Computed values

an optimally tuned hybrid (PBE-based) gives ordered Sr0.5Ca0.5CO3 (space group R-3) a tuned share of exact exchange at short range of 44.0 % and a spread of the Wannier function that it's tuned on of 2.79 Å². an optimally tuned hybrid (PBE-based) predicts that the cesium sodium yttrium iodide Cs2NaYI6 (space group Fm-3m) has a tuned share of exact exchange at short range of 49.7 % and a spread of the Wannier function that it's tuned on of 2.51 Å². an optimally tuned hybrid (PBE-based) gives Li2WO4·H2O (space group P21) a tuned share of exact exchange at short range of 28.4 % and a spread of the Wannier function that it's tuned on of 1.04 Å². an optimally tuned hybrid (PBE-based) predicts that the barium cadmium sulfide BaCdS2 (space group Pnma) has a tuned share of exact exchange at short range of 32.2 % and a spread of the Wannier function that it's tuned on of 2.61 Å². an optimally tuned hybrid (PBE-based) predicts that BaAg4PbS4 (space group P-3m1) has a tuned share of exact exchange at short range of 20.5 % and a spread of the Wannier function that it's tuned on of 3.50 Å². an optimally tuned hybrid (PBE-based) predicts that chalcopyrite CuBS2 has a tuned share of exact exchange at short range of 24.2 % and a spread of the Wannier function that it's tuned on of 3.67 Å². an optimally tuned hybrid (PBE-based) gives Al3Na4Ge3O12Br (space group P-43n) a tuned share of exact exchange at short range of 59.5 % and a spread of the Wannier function that it's tuned on of 1.69 Å². an optimally tuned hybrid (PBE-based) gives the copper beryllium indium sulfide CuBeInS3 (space group Cc) a tuned share of exact exchange at short range of 25.2 % and a spread of the Wannier function that it's tuned on of 4.91 Å². an optimally tuned hybrid (PBE-based) predicts that ZnGeN2 (space group I-42d) has a tuned share of exact exchange at short range of 21.2 % and a spread of the Wannier function that it's tuned on of 1.46 Å². an optimally tuned hybrid (PBE-based) predicts that SnCs2O2F2 (space group I4/mmm) has a tuned share of exact exchange at short range of 24.6 % and a spread of the Wannier function that it's tuned on of 0.93 Å². an optimally tuned hybrid (PBE-based) predicts that LaHfO2N (space group Ima2) has a tuned share of exact exchange at short range of 17.2 % and a spread of the Wannier function that it's tuned on of 2.41 Å². an optimally tuned hybrid (PBE-based) gives the thallium thorium fluoride Tl2ThF6 (space group P-62m) a tuned share of exact exchange at short range of 61.3 % and a spread of the Wannier function that it's tuned on of 1.91 Å².